We ran TASK on a substitutional Pd impurity at the Ge site in A15 Cr3Ge (with 25% palladium) and found that its density of states within about 0.4 eV of the Fermi level is 0.757 states/eV per atom.

We ran SevenNet-l3i5+D3(BJ) (machine-learned potential) on a neutral vacant In site (next to 1 As and 3 Sb) in In3Al4AsSb6 (R3m) (42-atom host supercell, chemical potentials taken from the elemental phases) and found that its formation energy is 0.74 eV.

When N substituting for O (site 4 of 4) in SrPbHf2O6 (Amm2) (1 in 18) is calculated with GW (G₀W₀@r2SCAN), the calculated gap between filled and empty levels is 2.155 eV.

When a neutral Pu vacancy in PuOsB4 (Cmmm) (24-atom cell, from the pure elements) is calculated with r2SCAN meta-GGA (remark: not the ground state; doubtful: it includes the strain energy of another functional's geometry), the formation energy is 4.63 eV.